Simulation summary

(110)-oriented Hf₅MnFe₄ surface in P4/mmm, film thickness 4.4 Å / r²SCAN / work function: 4.0 eV